Simulation summary

formula; space group; system; functional; remark; result
rutile SnO2; -; As at an interstitial site (As(i)); DFT (r2SCAN); the guest may have taken a host atom's site; Bader charge on As for defect charge state q = +3 1.87 e
ordered Ge0.25Si0.75; P-4m2; As replacing Si (As(Si)), ordered alloy, Wyckoff 2g, site coordination 2 Si + 2 Ge, d_avg = 2.38 Å; DFT (r2SCAN); may be far off, from a poor partition; Bader charge on As for defect charge state q = +1 -0.81 e
anatase TiO2; I41/amd; As replacing Ti (As(Ti)); DFT (r2SCAN); this charge state isn't settled; Bader charge on As for defect charge state q = -1 2.03 e
cubic Y2O3; Ia-3; As on Y's site, on the 8a site with 6 O neighbours at a mean 2.28 Å; DFT (r2SCAN); -; "Bader charge on As for defect charge state q = +2 2.72 e; Bader charge on As for defect charge state q = 0 1.75 e; Bader charge on As for defect charge state q = -2 0.50 e"
alpha-Si3N4; P31c; As at an interstitial site (As(i)); DFT (r2SCAN); -; Bader charge on As for defect charge state q = -3 -1.61 e
diamond cubic Si; Fd-3m; As on Si's site; DFT (r2SCAN); may be far off, from a poor partition; Bader charge on As for defect charge state q = +1 -1.17 e
GaSb; -; As replacing Sb (As(Sb)); r2SCAN+rVV10; -; Bader charge on As for defect charge state q = 0 -0.71 e
B-Nb2O5; -; As replacing O (As(O)), occupying 8f with 2 Nb neighbours at an average 1.94 Å; DFT (r2SCAN); -; "Bader charge on As for defect charge state q = +5 1.88 e; Bader charge on As for defect charge state q = +3 1.08 e; Bader charge on As for defect charge state q = -1 -0.45 e"
ordered Hf0.5Zr0.5O2; P21; As replacing Hf (As(Hf)), alloy with an ordered atomic arrangement; DFT (r2SCAN); -; "Bader charge on As for defect charge state q = +1 2.79 e; Bader charge on As for defect charge state q = -1 1.85 e"
zinc-blende AlP; F-43m; As on Al's site; DFT (r2SCAN); -; "Bader charge on As for defect charge state q = +2 0.28 e; Bader charge on As for defect charge state q = +1 0.33 e; Bader charge on As for defect charge state q = 0 0.37 e"
rutile MgF2; P42/mnm; As on Mg's site; DFT (r2SCAN); this charge state isn't settled; Bader charge on As for defect charge state q = +3 3.30 e
wurtzite GaN; P63mc; interstitial As; DFT (r2SCAN); -; "Bader charge on As for defect charge state q = +3 1.22 e; Bader charge on As for defect charge state q = +1 0.49 e; Bader charge on As for defect charge state q = 0 0.02 e; Bader charge on As for defect charge state q = -1 -0.38 e"
monoclinic ZrO2; P21/c; As replacing O (As(O)), Wyckoff 4e, neighbour shell 3 × Zr + 1 × O, d_avg = 2.21 Å; DFT (r2SCAN); -; "Bader charge on As for defect charge state q = +5 1.70 e; Bader charge on As for defect charge state q = +3 0.63 e; Bader charge on As for defect charge state q = +1 -0.33 e; Bader charge on As for defect charge state q = -1 -1.26 e"
cubic BN; -; As replacing N (As(N)); DFT (r2SCAN); -; "Bader charge on As for defect charge state q = +1 -0.93 e; Bader charge on As for defect charge state q = 0 -1.06 e"
zinc-blende GeSi; F-43m; As on Si's site; DFT (r2SCAN); -; Bader charge on As for defect charge state q = +1 -0.44 e
InP; -; As replacing P (As(P)); r2SCAN+rVV10; -; Bader charge on As for defect charge state q = 0 -0.86 e